Calculated properties

Task: estimate the transition-state theory on rev-vdW-DF2//r²SCAN+rVV10 result for the reaction Si-H* + aniline → Si-NHPh* + H2 on Si(100)-(2×1):H with one H per dimer atom (surface cell area 1.18 nm², p = 10 Pa) (remark: this method missed its lab check on sticking probabilities; a lower path may exist; with estimated vibrations).
Answer: log10 of the net rate per site in s⁻¹, ignoring competing reactions (150 °C) -16.3, log10 of the net rate per site in s⁻¹, ignoring competing reactions (250 °C) -13.4, log10 of the net rate per site in s⁻¹, ignoring competing reactions (350 °C) -11.3 and log10 of the net rate per site in s⁻¹, ignoring competing reactions (450 °C) -9.8

Task: estimate the transition-state theory on rev-vdW-DF2//r²SCAN+rVV10 result for the reaction [C4H12NSi]* + Mo(PhEt)2 → [C4H12NSi]Mo(PhEt)* + PhEt (Mo(PhEt)2 = bis(ethylbenzene)molybdenum) at a full inhibitor layer of bis(dimethylamino)dimethylsilane (bound by SiMe2(NMe2)2 + H* → SiC4H12N* + C2H7N; 1.8 per nm²), less one molecule per cell, on amorphous Al2O3 with 7.2 OH/nm² (surface cell area 1.11 nm², p = 10 Pa) (remark: not checked against measurements; crowded by its periodic images; from a constrained structure, not a true saddle; one patch of a glass that a learned potential made; the slab has a lower form; with estimated vibrations).
Answer: log10 of the net rate per site in s⁻¹, ignoring competing reactions (150 °C) -24.9, log10 of the net rate per site in s⁻¹, ignoring competing reactions (250 °C) -20.6 and log10 of the net rate per site in s⁻¹, ignoring competing reactions (350 °C) -17.6

Task: estimate the transition-state theory on HSE06-D3(BJ)//r²SCAN+rVV10 result for the reaction RuO4 → RuO4* (in which the surface's Si-N bond parts) at a full inhibitor layer of octylphosphonic acid (bound by OctPO3H2 + NH2* → PC8H18O3* + NH3; 4.3 per nm²) on a-Si3N4 with 4.3 NH2/nm² and 4.3 NH/nm² (surface cell area 1.16 nm², p = 10 Pa) (remark: not checked against measurements; from a constrained structure, not a true saddle; its edge-sharing tetrahedra may be unusually reactive; one patch of a glass that a learned potential made; the final products' energy is unknown; the slab has a lower form; with estimated vibrations).
Answer: log10 of the net rate per site in s⁻¹, ignoring competing reactions (150 °C) -56.7, log10 of the net rate per site in s⁻¹, ignoring competing reactions (250 °C) -45.7 and log10 of the net rate per site in s⁻¹, ignoring competing reactions (350 °C) -38.2

Task: estimate the transition-state theory on HSE06-D3(BJ)//r²SCAN+rVV10 result for the reaction MoOF3* + H2 → MoHOF2* + HF on methylated amorphous SiO2 (a model of SiOCH), with 2.8 Si-CH3 and 1.4 OH per nm², carrying the product of O-H* + MoOF4 → O-MoOF3* + HF (1.45 nm² cell, gas at 10 Pa) (remark: not checked against measurements; one patch of a glass that a learned potential made; the reference surface relaxed to a lower form; the slab may have a lower form).
Answer: log10 of the net rate per site in s⁻¹, ignoring competing reactions (150 °C) -15.9, log10 of the net rate per site in s⁻¹, ignoring competing reactions (250 °C) -12.4, log10 of the net rate per site in s⁻¹, ignoring competing reactions (350 °C) -10.0 and log10 of the net rate per site in s⁻¹, ignoring competing reactions (450 °C) -8.3

Task: estimate the transition-state theory on rev-vdW-DF2//r²SCAN+rVV10 result for the reaction Mo(PhEt)2 → C16H19Mo* + H* (by C-H scission; Mo(PhEt)2 = bis(ethylbenzene)molybdenum) at a full inhibitor layer of pyridine (bound by pyridine → C5H4N* + ½ H2; 4.7 per nm²), less one molecule per cell, on clean (110) facet of W (surface cell area 1.48 nm², p = 10 Pa) (remark: not checked against measurements; a spectator ligand has slipped on or left its metal; a structure isn't fully relaxed; assumes that the H is carried off; other bonds change too; the inhibitors move aside, over an unknown barrier; with estimated vibrations).
Answer: log10 of the net rate per site in s⁻¹, ignoring competing reactions (150 °C) -1.5, log10 of the net rate per site in s⁻¹, ignoring competing reactions (250 °C) -1.8 and log10 of the net rate per site in s⁻¹, ignoring competing reactions (350 °C) -2.0

Task: estimate the transition-state theory on r²SCAN+rVV10 result for the reaction Ru(tmm)(CO)3 → Ru(tmm)(CO)2* + CO* (Ru(tmm)(CO)3 = tricarbonyl(trimethylenemethane)ruthenium) at a full inhibitor layer of ethanol (bound by EtOH → C2H5O* + ½ H2; 5.4 per nm²), less one molecule per cell, on bare Co(0001) (1.47 nm² cell, gas at 10 Pa) (remark: not checked against measurements; from a constrained structure, not a true saddle; the product can fall back, so it assumes a further step that takes 1 s; the reference layer relaxed to a lower form; the top may be a constrained point on the way into the layer; with estimated vibrations).
Answer: log10 of the net rate per site in s⁻¹, ignoring competing reactions (150 °C) -9.4, log10 of the net rate per site in s⁻¹, ignoring competing reactions (250 °C) -10.5 and log10 of the net rate per site in s⁻¹, ignoring competing reactions (350 °C) -11.2

Q: What does transition-state theory on r²SCAN+rVV10 give for the reaction C4H9S* + H2 → BuSH + H* at a full inhibitor layer of butanethiol (bound by BuSH + OH* → C4H9S* + H2O; 3.0 per nm²) on monoclinic ZrO2(-111), hydroxylated (4.5 bridging OH per nm²) (surface cell area 1.33 nm², p = 10 Pa) (remark: this method missed its lab check on layers' densities and losses; a higher saddle may lie on the way; the loss may only thin the layer; the reference surface relaxed to a lower form; the surface rearranged as it relaxed)?
A: The log10 of the net rate per site in s⁻¹, ignoring competing reactions (150 °C) is -14.3, the log10 of the net rate per site in s⁻¹, ignoring competing reactions (250 °C) is -10.0, the log10 of the net rate per site in s⁻¹, ignoring competing reactions (350 °C) is -7.2 and the log10 of the net rate per site in s⁻¹, ignoring competing reactions (450 °C) is -5.1.

Task: estimate the transition-state theory on rev-vdW-DF2//r²SCAN+rVV10 result for the reaction Ru(EtCp)2 → C14H17Ru* + H* (by C-H scission; Ru(EtCp)2 = bis(ethylcyclopentadienyl)ruthenium) at a full inhibitor layer of 3-hexyne (bound by hexyne → C6H9* + ½ H2; 3.2 per nm²) on clean (0001) facet of Ru (surface cell area 1.57 nm², p = 10 Pa) (remark: not checked against measurements; an unconfirmed saddle; assumes that the H is carried off; with estimated vibrations).
Answer: log10 of the net rate per site in s⁻¹, ignoring competing reactions (150 °C) -15.6, log10 of the net rate per site in s⁻¹, ignoring competing reactions (250 °C) -13.0 and log10 of the net rate per site in s⁻¹, ignoring competing reactions (350 °C) -11.1